First-principles data

Formula & Space group & System & Method & Remark & Result \\
\hline
trigonal Al3O6Sc(10-10) & P-3m1 & 8.2 Å film & hybrid DFT (HSE06) & - & calculated bandgap energy 4.69 eV \\
orthorhombic Al4As3Sb & Pmm2 & - & rSCAN & doubtful: it includes the strain energy of another functional's geometry & heat of formation -0.53 eV atom⁻¹ \\
orthorhombic titanium disilicide(010) & Immm & 8.5 Å film & DFT-PBEsol & doubtful: it includes the strain energy of another functional's geometry & surface energy σ 2.03 J m⁻² \\
MnP-type chromium phosphide(010) & - & 7.5 Å film & DFT-PBE & doubtful & work function 4.51 eV \\